{"compound": "Ga15SbN16", "space_group": "Im-3m", "method": "r2SCANh", "calculated bandgap energy [eV]": 0.00}
{"compound": "PbSnS2", "space_group": "Pmc2_1", "method": "QSGW", "calculated bandgap energy [eV]": 1.53, "lab value": "PbSnS2 (Pnma): optical gap 1.05 eV"}
{"compound": "ditantalum boride (Ta2B)", "space_group": "P-3m1", "system": "spin-paired calculation", "method": "r²SCAN", "calculated bandgap energy [eV]": 0.00, "lab value": "Ta2B (C16 (Al2Cu type), I4/mcm): band gap 0 eV (a metal, no gap)"}
{"compound": "Li2SrSnTe4", "space_group": "I-42m", "method": "HSE", "calculated bandgap energy [eV]": 1.15}
{"compound": "PbAl2S4", "space_group": "Cccm", "method": "HSE", "calculated bandgap energy [eV]": 3.48}
{"compound": "Cu16HgZn7Si8S32", "space_group": "Cm", "method": "r2SCANh", "calculated bandgap energy [eV]": 2.29}
{"compound": "Na3SbTe3", "space_group": "P2_13", "method": "HSE", "calculated bandgap energy [eV]": 2.06}
{"compound": "Cd2Si2As3P", "space_group": "C2", "method": "r²SCAN", "calculated bandgap energy [eV]": 1.36}
{"compound": "Sc2SiTe", "space_group": "R-3m", "method": "HSE", "calculated bandgap energy [eV]": 0.00}
{"compound": "Hg19As10Br18", "space_group": "P-1", "method": "HSE", "calculated bandgap energy [eV]": 1.78}
{"compound": "Mn6ZnGeN2", "space_group": "P4/mmm", "method": "r²SCAN", "calculated bandgap energy [eV]": 0.00}
{"compound": "AuZn15Sn16Sb32", "space_group": "P-4", "system": "spin-paired calculation", "method": "HSEsol", "calculated bandgap energy [eV]": 0.00}